Simulation summary

## Zr₂GeSiO₈ (space group Cmm2, orthorhombic), neutral vacant O site (site 4 of 4), 24-atom cell, chemical potentials of the pure elements
DFT (PBE) results
E_f: 4.31 eV